Simulation summary

Formula; Space group; System; Functional; Remark; Result
MgPt4ScSi2; Amm2; neutral Pt-on-Si antisite defect (Pt_Si) (6-fold site), 24-atom host supercell; DFT (r2SCAN); -; D(E) averaged from about 0.4 eV below to about 0.4 eV above EF 0.368 states/eV per atom
Bi4Sb2Se4Te5; P1; substitutional Si impurity at the Sb site (Si_Sb) (next to 4 Se and 2 Te), 1 out of 4; r2SCAN+D3(BJ); -; substitutional energy 0.72 eV
Ru2SnU2; P4/mbm; (1 0 0) slab, 7.5 Å thin film; r2SCAN+SOC; -; D(E) averaged from about 0.2 eV below to about 0.2 eV above EF 1.949 states/eV per atom
Al2Mn; Fddd; (0 1 0) slab, 9.8 Å thin film; DFT (PBEsol); -; "average distance from each atom to its closest neighbor 2.510 Å; slab thickness between the outermost nuclei 9.089 Å; minimum atomic pair distance r_min 2.482 Å"
Ba2CuO3; Immm; Ta substituting for Cu, 1 in 5; DFT (PBEsol); -; substitutional energy -3.60 eV
AgBa2Ga3; Fmmm; substitutional Rb impurity at the Ba site (Rb_Ba) (next to 2 Ag and 10 Ga), 1 out of 8; DFT (r2SCAN); -; D(E) averaged from about 0.4 eV below to about 0.4 eV above EF 0.643 states/eV per atom
Cl2GeY2; R-3m; nanosheet, 3L; HSE12s; -; theoretical Eg (direct) 0.999 eV
Cu3La2Si; P63/mmc; -; vdW-DF-cx; doubtful: it includes the strain energy of another functional's geometry; formation energy from the elements -0.32 eV atom⁻¹
NbTiV4; F-43m; neutral vanadium-on-Ti antisite defect, 24-atom host supercell; LAK; -; D(E) averaged from about 0.4 eV below to about 0.4 eV above EF 1.679 states/eV per atom
Ga3In2Sb5; I-4m2; (1 0 0) slab, 6.7 Å thin film; DFT (PBEsol); doubtful; WF 4.54 eV
strontium zirconium selenide (SrZrSe3); Pnma; substitutional Br impurity at the Se site (Br_Se) (next to 3 Zr), 1 out of 24; TM; -; "theoretical largest spacing between adjacent energy levels near the Fermi level 0.302 eV; theoretical energy separation between the highest filled and lowest empty states 0.000 eV"
MgSnIn4Se8; R3m; neutral In vacancy (6-fold site), 28-atom cell; optB88-vdW; -; D(E) averaged from about 0.4 eV below to about 0.4 eV above EF 0.177 states/eV per atom
delta-tungsten monocarbide; -; substitutional Si impurity at the C site (Si_C), dopant: Si, 25%; hybrid DFT (HSE06); -; D(E) averaged from about 0.4 eV below to about 0.4 eV above EF 0.173 states/eV per atom
Sc5SbSe4; Immm; (100) surface, 11.0 Å film; DFT (r2SCAN); -; surface energy per unit area 0.45 J/m2
B1 zirconium(IV) carbide; -; substitutional Co impurity at the Zr site (Co_Zr), 1 out of 16; DFT (r2SCAN); -; substitutional energy 5.99 eV
Al2CTa3; P4132; substitutional Ge impurity at the C site (Ge_C), 1 out of 4; hybrid DFT (HSE06); -; theoretical energy separation between the highest filled and lowest empty states 0.000 eV